DFT results

According to RPBE, a 6-atom Fe cluster on bare TiN(100) (lowest form found, unreacted with the surface) (remark: the same calculation in r2SCAN+rVV10 missed its lab check) has a cluster binding energy per atom vs. separated adatoms on the surface (positive = bound) of 1.15 eV, an energy cost of splitting off one atom as an isolated adatom of 1.33 eV, an energy per atom relative to the bulk metal of 1.27 eV, a cohesive energy per atom of the adsorbed cluster, including its bonding to the surface, vs. free atoms (positive = bound) of 3.00 eV, an energy to split into supported clusters of 4 and 2 atoms of 2.03 eV and an energy to split into supported clusters of 3 and 3 atoms of 2.62 eV.

At the r²SCAN+rVV10 level, a cluster of 5 Cu atoms on graphene (lowest-energy isomer identified, without surface reaction) (remark: this method missed its lab check) shows a cluster binding energy per atom vs. separated adatoms on the surface (positive = bound) of 1.53 eV, an energy cost of splitting off one atom as an isolated adatom of 2.08 eV, an energy per atom relative to the bulk metal of 1.98 eV, a cohesive energy per atom of the adsorbed cluster, including its bonding to the surface, vs. free atoms (positive = bound) of 2.16 eV and an energy to split into supported clusters of 3 and 2 atoms of 1.89 eV.

According to PBEsol, Mg4 cluster on Cu(111) (lowest-energy isomer identified, without surface reaction) (remark: the same calculation in r2SCAN+rVV10 missed its lab check) has a cluster binding energy per atom vs. separated adatoms on the surface (positive = bound) of -0.06 eV, an energy per atom relative to the bulk metal of -0.17 eV, a cohesive energy per atom of the adsorbed cluster, including its bonding to the surface, vs. free atoms (positive = bound) of 1.89 eV and an energy to split into supported clusters of 2 and 2 atoms of 0.08 eV.

According to PBEsol, Ir_2 cluster supported on a WS$_2$ monolayer (lowest-energy isomer identified, without surface reaction) (remark: the same calculation in r2SCAN+rVV10 missed its lab check; rests on an intact structure that is metastable against reacting with the surface; the flat form isn't level) has a cluster binding energy per atom vs. separated adatoms on the surface (positive = bound) of 0.33 eV, an energy cost of splitting off one atom as an isolated adatom of 0.65 eV, an energy per atom relative to the bulk metal of 4.31 eV and a cohesive energy per atom of the adsorbed cluster, including its bonding to the surface, vs. free atoms (positive = bound) of 4.06 eV.

According to rev-vdW-DF2, a 3-atom Mn cluster on monolayer h-BN (lowest form found, unreacted with the surface) (remark: the same calculation in r2SCAN+rVV10 missed its lab check) has a cluster binding energy per atom vs. separated adatoms on the surface (positive = bound) of 0.68 eV, an energy cost of splitting off one atom as an isolated adatom of 1.29 eV and a cohesive energy per atom of the adsorbed cluster, including its bonding to the surface, vs. free atoms (positive = bound) of 0.84 eV.

According to r²SCAN+rVV10, Mn_5 cluster on low-cristobalite SiO$_2$(101) with 4.9 single silanol groups per square nanometre (lowest-energy isomer identified, without surface reaction) (remark: this method missed its lab check; rests on an intact structure that is metastable against reacting with the surface; its magnetic state differs between methods) has a cluster binding energy per atom vs. separated adatoms on the surface (positive = bound) of 1.01 eV, an energy cost of splitting off one atom as an isolated adatom of 1.60 eV, a cohesive energy per atom of the adsorbed cluster, including its bonding to the surface, vs. free atoms (positive = bound) of 1.45 eV and an energy to split into supported clusters of 3 and 2 atoms of 2.82 eV.

According to PBEsol, gold cluster (n = 4) on a bare TiC(100) substrate (lowest-energy isomer identified, without surface reaction) (remark: the same calculation in r2SCAN+rVV10 missed its lab check) has a cluster binding energy per atom vs. separated adatoms on the surface (positive = bound) of 0.67 eV, an energy cost of splitting off one atom as an isolated adatom of 0.73 eV, an energy per atom relative to the bulk metal of 0.62 eV, a cohesive energy per atom of the adsorbed cluster, including its bonding to the surface, vs. free atoms (positive = bound) of 3.11 eV and an energy to split into supported clusters of 2 and 2 atoms of 1.29 eV.

According to PBEsol, a 6-atom Sn cluster on Ru(0001), with a quarter layer of O in hcp hollows (2×2) (lowest form found, unreacted with the surface) (remark: the same calculation in r2SCAN+rVV10 missed its lab check; a larger cell may hold a lower, longer shape) has a cluster binding energy per atom vs. separated adatoms on the surface (positive = bound) of 0.02 eV, an energy cost of splitting off one atom as an isolated adatom of -0.20 eV, an energy to split into supported clusters of 4 and 2 atoms of 0.09 eV and an energy to split into supported clusters of 3 and 3 atoms of -0.64 eV.

According to RPBE, Ti_3 cluster on bare TaN(100) with a distorted cubic structure of the substrate (lowest-energy isomer identified, without surface reaction) (remark: the same calculation in r2SCAN+rVV10 missed its lab check; rests on an intact structure that is metastable against reacting with the surface; a soft, vacancy-free slab, unlike the real crystal) has a cluster binding energy per atom vs. separated adatoms on the surface (positive = bound) of 0.71 eV, an energy cost of splitting off one atom as an isolated adatom of 1.02 eV, an energy per atom relative to the bulk metal of 0.92 eV and a cohesive energy per atom of the adsorbed cluster, including its bonding to the surface, vs. free atoms (positive = bound) of 3.89 eV.

According to r²SCAN+rVV10, Cu_5 adsorbed on Si(100)-(2×1) with every dimer terminated as OH–Si–Si–H and all OH ends on the same side of the row (lowest-energy isomer identified, without surface reaction) (remark: this method missed its lab check; an atom lies within the surface; includes the cost of raising sunken adatoms to the surface; rests on an intact structure that is metastable against reacting with the surface) has a cluster binding energy per atom vs. separated adatoms on the surface (positive = bound) of 0.56 eV.

According to rev-vdW-DF2, Ru_6/β-Si$_3$N$_4$(10-10) with surface NH$_2$ and NH densities of 4.5 and 4.5 nm⁻², respectively (lowest-energy isomer identified, without surface reaction) (remark: the same calculation in r2SCAN+rVV10 missed its lab check; may include a change of the surface itself; rests on an intact structure that is metastable against reacting with the surface) has a cluster binding energy per atom vs. separated adatoms on the surface (positive = bound) of 2.43 eV.

According to PBEsol, the clean α-Al$_2$O$_3$(0001) surface with an adsorbed Ag_5 cluster (lowest-energy isomer identified, without surface reaction) (remark: the same calculation in r2SCAN+rVV10 missed its lab check; the flat form isn't level) has a cluster binding energy per atom vs. separated adatoms on the surface (positive = bound) of 1.31 eV, an energy cost of splitting off one atom as an isolated adatom of 1.28 eV, an energy per atom relative to the bulk metal of 1.11 eV, a cohesive energy per atom of the adsorbed cluster, including its bonding to the surface, vs. free atoms (positive = bound) of 1.98 eV and an energy to split into supported clusters of 3 and 2 atoms of 1.24 eV.

At the PBEsol level, a 5-atom Pt cluster on bare β-Mo2N(001) (lowest form found, unreacted with the surface) (remark: the same calculation in r2SCAN+rVV10 missed its lab check) shows a cluster binding energy per atom vs. separated adatoms on the surface (positive = bound) of -0.01 eV, an energy cost of splitting off one atom as an isolated adatom of 0.51 eV and an energy per atom relative to the bulk metal of 0.00 eV.

At the r²SCAN+rVV10 level, a 2-atom Ru cluster on Ta(110) (lowest form found, unreacted with the surface) (remark: this method missed its lab check) shows a cluster binding energy per atom vs. separated adatoms on the surface (positive = bound) of -0.13 eV, an energy cost of splitting off one atom as an isolated adatom of -0.26 eV, an energy per atom relative to the bulk metal of -0.11 eV and a cohesive energy per atom of the adsorbed cluster, including its bonding to the surface, vs. free atoms (positive = bound) of 6.78 eV.

According to PBEsol, Cu_3 on clean Ge(100)-p(2×2) with buckled dimers (lowest-energy isomer identified, without surface reaction) (remark: the same calculation in r2SCAN+rVV10 missed its lab check; an atom lies within the surface; may include a change of the surface itself) has a cluster binding energy per atom vs. separated adatoms on the surface (positive = bound) of 0.19 eV and an energy cost of splitting off one atom as an isolated adatom of -0.05 eV.

At the r²SCAN+rVV10 level, iridium cluster (n = 5) on a bare ZrN(100) substrate (lowest-energy isomer identified, without surface reaction) (remark: this method missed its lab check) shows a cluster binding energy per atom vs. separated adatoms on the surface (positive = bound) of 0.72 eV, an energy cost of splitting off one atom as an isolated adatom of 0.87 eV, an energy per atom relative to the bulk metal of 1.12 eV, a cohesive energy per atom of the adsorbed cluster, including its bonding to the surface, vs. free atoms (positive = bound) of 6.46 eV and an energy to split into supported clusters of 3 and 2 atoms of 1.63 eV.

According to r²SCAN+rVV10, rhodium cluster (n = 2) on a bare RuAl(110) substrate (lowest-energy isomer identified, without surface reaction) (remark: this method missed its lab check; the program warned about an electronic state; the slab's magnetism may be an artefact) has a cluster binding energy per atom vs. separated adatoms on the surface (positive = bound) of 0.22 eV, an energy cost of splitting off one atom as an isolated adatom of 0.43 eV, an energy per atom relative to the bulk metal of 0.75 eV and a cohesive energy per atom of the adsorbed cluster, including its bonding to the surface, vs. free atoms (positive = bound) of 5.04 eV.

At the rev-vdW-DF2 level, the clean α-MoO$_3$(010) surface with an adsorbed Cu_2 cluster (lowest-energy isomer identified, without surface reaction) (remark: the same calculation in r2SCAN+rVV10 missed its lab check; may include a change of the surface itself) shows a cluster binding energy per atom vs. separated adatoms on the surface (positive = bound) of 0.07 eV, an energy cost of splitting off one atom as an isolated adatom of 0.14 eV, an energy per atom relative to the bulk metal of 0.81 eV and a cohesive energy per atom of the adsorbed cluster, including its bonding to the surface, vs. free atoms (positive = bound) of 2.78 eV.

According to r²SCAN+rVV10, Mo5 adsorbed on single-layer 1T-HfS$_2$ (lowest-energy isomer identified, without surface reaction) (remark: this method missed its lab check; rests on an intact structure that is metastable against reacting with the surface) has a cluster binding energy per atom vs. separated adatoms on the surface (positive = bound) of 0.40 eV, an energy cost of splitting off one atom as an isolated adatom of 0.32 eV, an energy per atom relative to the bulk metal of 2.51 eV, a cohesive energy per atom of the adsorbed cluster, including its bonding to the surface, vs. free atoms (positive = bound) of 3.48 eV and an energy to split into supported clusters of 3 and 2 atoms of 2.35 eV.

According to PBEsol, Ir_3 cluster supported on a MoSe$_2$ monolayer (lowest-energy isomer identified, without surface reaction) (remark: the same calculation in r2SCAN+rVV10 missed its lab check; rests on an intact structure that is metastable against reacting with the surface) has a cluster binding energy per atom vs. separated adatoms on the surface (positive = bound) of 1.04 eV and an energy cost of splitting off one atom as an isolated adatom of 2.53 eV.

At the rev-vdW-DF2 level, Rh_4 cluster supported on a MoTe$_2$ monolayer (lowest-energy isomer identified, without surface reaction) (remark: the same calculation in r2SCAN+rVV10 missed its lab check; the flat form isn't level) shows a cluster binding energy per atom vs. separated adatoms on the surface (positive = bound) of 0.67 eV, an energy per atom relative to the bulk metal of 2.07 eV, a cohesive energy per atom of the adsorbed cluster, including its bonding to the surface, vs. free atoms (positive = bound) of 4.04 eV and an energy to split into supported clusters of 2 and 2 atoms of -0.45 eV.

At the r²SCAN+rVV10 level, a 3-atom Cu cluster on chlorinated monoclinic HfO2(-111), with 2.3 terminal Cl and 6.9 bridging Cl per nm² (putative ground state, reactive adsorption included) (remark: this method missed its lab check; it reacts with the surface, and a lower structure may well be missing) shows a cluster binding energy per atom vs. separated adatoms on the surface (positive = bound) of 0.55 eV, an energy per atom relative to the bulk metal of 1.54 eV and a cohesive energy per atom of the adsorbed cluster, including its bonding to the surface, vs. free atoms (positive = bound) of 2.59 eV.

According to RPBE, Ta2 cluster on Ir(111) (lowest-energy isomer identified, without surface reaction) (remark: the same calculation in r2SCAN+rVV10 missed its lab check) has a cluster binding energy per atom vs. separated adatoms on the surface (positive = bound) of -0.26 eV, an energy cost of splitting off one atom as an isolated adatom of -0.52 eV, an energy per atom relative to the bulk metal of 0.29 eV and a cohesive energy per atom of the adsorbed cluster, including its bonding to the surface, vs. free atoms (positive = bound) of 7.18 eV.

At the HSE06+D3(BJ)//r²SCAN+rVV10 level, Mo4 adsorbed on single-layer 1T-SnS$_2$ (lowest-energy isomer identified, without surface reaction) (remark: the same calculation in r2SCAN+rVV10 missed its lab check; rests on an intact structure that is metastable against reacting with the surface) shows a cluster binding energy per atom vs. separated adatoms on the surface (positive = bound) of 0.07 eV, a cohesive energy per atom of the adsorbed cluster, including its bonding to the surface, vs. free atoms (positive = bound) of 3.90 eV and an energy to split into supported clusters of 2 and 2 atoms of 2.63 eV.